Simulation summary

tetragonal hafnium zirconium carbide (HfZr2C3) (space group I4/mmm, No. 139), phosphorus at the carbon position (next to 4 Hf and 2 Zr), 1 of 15 replaced by r2SCAN+D3(BJ)-ATM -> energy of substitution 0.06 eV
Ni (space group Fm-3m), In substituting for Ni, 1 in 27 by DFT (PBEsol) -> energy of substitution 0.29 eV
Ti2Al (space group I4/mmm), Pb substituting for Al, 1 in 9 by DFT (PBEsol) -> energy of substitution 0.73 eV
Ba2GeTe2F2 (space group P-4m2), As substituting for Te, 1 in 8 by HSE06 hybrid DFT (remark: doubtful: it includes the strain energy of another functional's geometry) -> energy of substitution 1.44 eV
monoclinic ordered In0.5Al0.5Sb (space group Pm, No. 6), gallium at the indium position (site 3 of 3), 1 of 12 replaced by HSE06 hybrid DFT -> energy of substitution -0.02 eV
D022 vanadium trialuminide (space group I4/mmm, No. 139), rhenium at the aluminum position (site 2 of 2), 1 of 27 replaced by WC (remark: doubtful: it includes the strain energy of another functional's geometry) -> energy of substitution 1.49 eV
monoclinic Br2ClTl3 (space group C2/m, No. 12), sulfur at the chlorine position, 1 of 5 replaced by PET-OMAD-S (machine-learned potential) -> energy of substitution 1.69 eV
rhombohedral PRh4Si (space group R-3m, No. 166), carbon at the phosphorus position, 1 of 4 replaced by HSE06 hybrid DFT -> energy of substitution 4.71 eV